DFT results

## SrVO$_3$/t-PbZr$_{0.5}$Ti$_{0.5}$O$_3$ (P4mm)/SrVO$_3$ (001) junction with VO$_2$-terminated electrodes at zero bias (short circuit), 17 cation planes thick, ending in PbO, ordered alloy, cubic perovskite SrVO3 strained to fit the film, abrupt single-domain model, at the interface that the polarization points away from
r²SCAN+rVV10 results
remark: not checked against measurements
areal density of Pb(film)–Sr(electrode) contacts: 6.3 per nm²
shortest Pb(film)–Sr(electrode) distance: 3.91 Å
average contact length d$_{avg}$ from lead in the film to strontium in the electrode: 3.91 Å

## SrRuO$_3$/t-PbTiO$_3$ (P4mm)/SrRuO$_3$ (001) junction with RuO$_2$-terminated electrodes at zero bias (short circuit), 17 cation planes thick, ending in PbO, cubic perovskite SrRuO3 strained to fit the film, abrupt single-domain model, with Sr in place of all the outermost cations at its top interface, polarized away from the top interface, at the interface that the polarization points toward
r²SCAN+rVV10 results
remark: not checked against measurements
areal density of Pb(film)–Sr(electrode) contacts: 6.6 per nm²
shortest Pb(film)–Sr(electrode) distance: 3.90 Å
average contact length d$_{avg}$ from lead in the film to strontium in the electrode: 3.90 Å